Simulation summary

At the rVV10 level, Pb2CdO2ICl in Cm, #8 shows an electron effective mass of 0.55 electron masses.

According to vdW-DF3-opt2, La2YScO6 in P-6m2, #187 has an electron effective mass of 0.55 electron masses.

At the DFT-r2SCAN level, RbLi2O3 in Imm2, #44 shows an electron effective mass of 0.89 electron masses.

At the DFT-r2SCAN level, CsRb2BiF6 in R3, #146 shows an electron effective mass of 1.42 electron masses.

According to DFT-r2SCAN, Ca2HfOS3 in Immm has an electron effective mass of 0.47 electron masses.

According to DFT-HSE06, Be2RuH6 in Fm-3m, #225 has an electron effective mass of 0.70 electron masses.

According to DFT-r2SCAN, SrMgSe4 in I222 has an electron effective mass of 0.39 electron masses.

At the DFT (LDA) level, YPb2NbO6 in C2/m, #12 shows an electron effective mass of 0.34 electron masses.

According to DFT-PBEsol, AgPN2 in I-42d, #122 has an electron effective mass of 0.46 electron masses.

According to r²SCAN+D3(BJ), Rb2Na4Ag2SO3 in Pm has an electron effective mass of 0.70 electron masses.

According to v2-sregTM, Au2CdSiSe3Te in Cm has an electron effective mass of 0.47 electron masses.

At the rVV10 level, La2TeSeS in P2/m, #10 shows an electron effective mass of 0.57 electron masses.

At the DFT-PBEsol level, LaSeF in R-3m, #166 shows an electron effective mass of 0.80 electron masses.

According to DFT (LDA), BeO2 in Pa-3 has an electron effective mass of 1.69 electron masses.

At the DFT (LDA) level, ordered Rb0.5Na0.5Au2P in I-4, #82 shows an electron effective mass of 0.34 electron masses.

According to r²SCAN+D3(BJ), AuAlSe2 in I-42d, #122 has an electron effective mass of 0.10 electron masses.

According to EV93, Sr2Hf2ZrO8 in C2/m, #12 has an electron effective mass of 1.28 electron masses.

At the mBJ level, AlNbO4 in I41md shows an electron effective mass of 3.28 electron masses.

According to DFT (LDA), Sc2SbAsSe6 in Pm, #6 has an electron effective mass of 0.71 electron masses.

According to r²SCAN+rVV10, CdBi2PbO6 in R3, #146 has an electron effective mass of 3.25 electron masses.

At the DFT-PBEsol level, BaSrPdPtH8 in Cm shows an electron effective mass of 0.31 electron masses.

According to SCAN+rVV10, Ca2Sc2O5 in P4/mmm, #123 has an electron effective mass of 0.77 electron masses.

According to DFT-PBEsol, NaLi2Sb in R3m, #160 has an electron effective mass of 0.14 electron masses.

According to DFT-PBEsol, PbGaAlSe4 in P4/nbm, #125 has an electron effective mass of 0.14 electron masses.

At the DFT-r2SCAN level, CaGaH5 in F-43m, #216 shows an electron effective mass of 0.43 electron masses.

According to DFT-PBEsol, ordered ZnSnSb0.5P1.5 in C2, #5 (remark: doubtful: the gap is so narrow that the bands may be inverted) has an electron effective mass of 0.04 electron masses.

At the GLLB-SC level, Ga2PbBr6 in R3, #146 shows an electron effective mass of 0.65 electron masses.

At the OFR2 level, AuScO2 in R-3m shows an electron effective mass of 0.61 electron masses.

At the MS0 level, In2AlGaTe4 in Cm shows an electron effective mass of 0.38 electron masses.

According to DFT-HSE06, Tl2NaInF6 in I4/m, #87 has an electron effective mass of 0.54 electron masses.

At the DFT-r2SCAN level, YGe2TaO8 in I-4m2, #119 shows an electron effective mass of 1.78 electron masses.

According to vdW-DF3-opt2, NaBaSb in P4/nmm, #129 has an electron effective mass of 0.27 electron masses.